Co1 Cu1 (P3m1, #156), Fe_Co defect (site 4 of 4), 25% Fe-doped by r2SCAN → density of states within about 0.4 eV of the Fermi level 0.578 states/eV per atom, spin polarisation near the Fermi level -53.06 %, net spin moment of the cell 7.876 μB, largest spin moment on one atom 2.706 μB
Nb1 O4 Ti1 (Pmma, #51) by r2SCAN → density of states within about 0.4 eV of the Fermi level 0.329 states/eV per atom, spin polarisation near the Fermi level 73.34 %, largest spin moment on one atom 0.324 μB
Ti5ZnAl2 (C2/m) by r2SCAN+rVV10+SOC → density of states within about 0.4 eV of the Fermi level 0.917 states/eV per atom
CaLa9Y2 (P4/mmm), neutral Y vacancy, 24-atom cell by TM → density of states within about 0.4 eV of the Fermi level 1.565 states/eV per atom